First-principles data

r2SCAN+rVV10 with HSE06 band edges predicts that Fm-3m MgO(100) on P4/nmm AcOBr(001) has a valence band step from the substrate to the film of 1.34 eV and a conduction band step from the substrate to the film of 2.85 eV.

r2SCAN+rVV10 with HSE06 band edges predicts that Bi₂OS₂(001) [P4/nmm] with a LiBr(100) [Fm-3m] overlayer has a valence band step from the substrate to the film of -1.16 eV and a conduction band step from the substrate to the film of 4.03 eV.

r2SCAN+rVV10 with HSE06 band edges predicts that F-43m CdTe(110) on R-3m RbLaO2(10-14) has a valence band step from the substrate to the film of 0.652 eV and a conduction band step from the substrate to the film of -2.80 eV.

r2SCAN+rVV10 with HSE06 band edges predicts that Ca₂SnO₄(010) [Pbam] with a Si(111) [Fd-3m] overlayer has a valence band step from the substrate to the film of 2.68 eV and a conduction band step from the substrate to the film of -0.682 eV.

r2SCAN+rVV10 with HSE06 band edges gives the Ru(10-10) [P6₃/mmc]/PbTiO₃(100) [P4mm] contact (remark: this method failed a lab check: a barrier's change between two metals on one substrate) a Schottky barrier height for electrons of 0.868 eV and a Schottky barrier height for holes of 1.99 eV.

r2SCAN+rVV10 with HSE06 band edges gives the W(110)/ZnO(10−10) (wurtzite type) interface a Schottky barrier height for electrons of -0.166 eV. As measured, W on ZnO has a Schottky barrier for electrons of 0.49 eV ((0001) face, UV ozone cleaned, air exposed; ideality factor 3.2, I-V).

r2SCAN+rVV10 gives the Na(100) [Im-3m]/CaO(100) [Fm-3m] interface (remark: this method failed a lab check: work of separation) an ideal work of separation (W_sep) of 0.310 J/m2.

r2SCAN+rVV10 predicts that the NaI(100) [Fm-3m]/AgI(100) [F-43m] interface has an ideal work of separation (W_sep) of 0.310 J/m2, a shortest film–substrate distance of 3.04 Å and an interface dipole barrier of -1.18 eV.

DFT (r2SCAN) gives the (110) face of ordered Hg₀.₂₅Cd₀.₅Zn₀.₂₅S [Pmn2₁, No. 31] a surface energy γ of 0.37 J/m2.

DFT-PBEsol gives LuIr₃Ga₂ intermetallic [P6/mmm, No. 191] a theoretical density of 14.84 g/cm3, an energy above the lowest-energy combination of other phases of 99 meV/atom and an electronic density of states at the Fermi level N(E_F) of 0.48 per eV per atom.

r2SCAN+rVV10 predicts that the CuBr(110) [F-43m]/Bi₂MoO₆(100) [Pca2₁] interface has an ideal work of separation (W_sep) of 0.457 J/m2, a shortest film–substrate distance of 1.88 Å and an interface dipole barrier of -0.0559 eV.

r2SCAN+rVV10 with HSE06 band edges gives AlSb(111)B [F-43m] with a BN(0001) [P6₃/mmc] overlayer, lattice match 2 a valence band step from the substrate to the film of -3.25 eV and a conduction band step from the substrate to the film of 0.712 eV.

r2SCAN+rVV10 predicts that the MgS(100) [Fm-3m]/InF₃(10-14) [R-3c] interface has an ideal work of separation (W_sep) of 1.13 J/m2, a shortest film–substrate distance of 1.88 Å and an interface dipole barrier of -1.62 eV.

r2SCAN+rVV10 predicts that the TiO₂(101) [I4₁/amd]/K₂Pt(110) [Fm-3m] interface has an ideal work of separation (W_sep) of 1.06 J/m2, a shortest film–substrate distance of 2.39 Å and an interface dipole barrier of 2.61 eV.

r2SCAN+rVV10 gives Fm-3m Co2FeAl(100) on Fm-3m LiCl(100) a shortest film–substrate distance of 2.50 Å and an interface dipole barrier of 0.983 eV.

DFT (r2SCAN) predicts that the niobium nitride NbN [I4₁md, No. 109] has a net spin moment of 0.00 μB per atom.

r2SCAN+rVV10 gives the Al(100) [Fm-3m]/HfO₂(110) [Fm-3m] interface, lattice match 4 a shortest film–substrate distance of 1.86 Å and an interface dipole barrier of 2.08 eV.

r2SCAN+rVV10 predicts that the Zr(10-10) [P6₃/mmc]/ZrB₁₂(100) [Fm-3m] interface has an ideal work of separation (W_sep) of 5.28 J/m2, a shortest film–substrate distance of 2.25 Å and a contact potential V_c of -1.03 eV.

r2SCAN+rVV10 with HSE06 band edges gives the In(101) [I4/mmm]/Al₅C₃N(0001) [P6₃/mmc] contact (remark: this method failed a lab check: a barrier's change between two metals on one substrate) a Schottky barrier height for electrons of 0.455 eV and a Schottky barrier height for holes of 1.85 eV.

HSE06 + spin-orbit coupling predicts that the Al₀.₄₃₇₅In₀.₅₆₂₅As/Al₀.₀₆₂₅In₀.₉₃₇₅As heterojunction grown on InP(001) has a conduction band step from the first layer to the second layer of -0.522 eV, a valence band step from the second layer to the first layer of -0.306 eV, a theoretical bandgap of the first layer of 1.29 eV and a theoretical bandgap of the second layer of 0.465 eV.

r2SCAN+rVV10 gives the Cu₂O(110) [Pn-3m]/MgO(100) [Fm-3m] interface an ideal work of separation (W_sep) of 0.930 J/m2, a shortest film–substrate distance of 2.03 Å and an interface dipole barrier of 0.733 eV.

r2SCAN+rVV10 with HSE06 band edges predicts that Bi₂TeO₆(110) [Cmce] with a Bi₂MoO₆(110) [Pca2₁] overlayer has a valence band step from the substrate to the film of 0.0998 eV and a conduction band step from the substrate to the film of 0.179 eV.

hybrid DFT (HSE06) predicts that the barium titanium oxide Ba₂TiO₄ [I4/mmm, No. 139] has a theoretical E_g of 3.29 eV.

r2SCAN+rVV10 with HSE06 band edges predicts that ZnF₂(100) [P4₂/mnm] with a MgSb₂O₆(100) [P4₂/mnm] overlayer has a valence band step from the substrate to the film of 1.32 eV and a conduction band step from the substrate to the film of -1.57 eV.

r2SCAN+rVV10 predicts that the ZnO(11-20) [P6₃mc]/TiO₂(112) [I4₁/amd] interface has an ideal work of separation (W_sep) of 1.57 J/m2, a shortest film–substrate distance of 1.90 Å and an interface dipole barrier of -1.26 eV.

DFT (r2SCAN) gives AlNa₂Si₃ON₅ [P2₁, No. 4] a net spin moment of 0.00 μB per atom.

r2SCAN+rVV10 gives P63/mmc Zn(10-10) on Fm-3m CaS(100) a shortest film–substrate distance of 2.43 Å and an interface dipole barrier of 1.53 eV.

r2SCAN+rVV10 with HSE06 band edges gives Fm-3m MgO(100) on I4/mmm Sm2O2Te(103) (remark: 4f levels left out) a valence band step from the substrate to the film of -2.63 eV and a conduction band step from the substrate to the film of 2.04 eV.

r2SCAN+rVV10 predicts that the Pd₃P₂S₈(0001) [P-3m1]/InN(10-10) [P6₃mc] interface has an ideal work of separation (W_sep) of 0.272 J/m2, a shortest film–substrate distance of 2.65 Å and an interface dipole barrier of -0.303 eV.

r2SCAN+rVV10 gives the ThO₂(110) [Fm-3m]/La₂TiO₅(001) [Pnma] interface an ideal work of separation (W_sep) of 2.44 J/m2, a shortest film–substrate distance of 1.97 Å and an interface dipole barrier of -0.193 eV.

r2SCAN with HSE06 band edges predicts that an Ir₃Au/a-HfSiO₄ stack (remark: a learned potential made the glass; doubtful) has a Schottky barrier height for holes of 3.81 eV.

r2SCAN+rVV10 gives I222 Ag2BaSnSe4(010) on P-3m1 CaMg2Sb2(10-11) an ideal work of separation (W_sep) of 0.371 J/m2, a shortest film–substrate distance of 2.61 Å and an interface dipole barrier of 0.240 eV.